Computed values

Crystal & Symmetry & System & Theory & Average DOS within approximately ±0.2 eV of the Fermi level [states/eV per atom] & Mean Fermi speed [10⁵ m/s] & Spin polarisation of the electronic states near the Fermi level [%] & Largest on-site spin moment [μ_B] \\
\hline
AlCo & R$\bar{3}$m & (0001) biaxial strain, ε = +2% & LDA (VWN) & 0.926 & 3.434 & -17.76 & 0.540 \\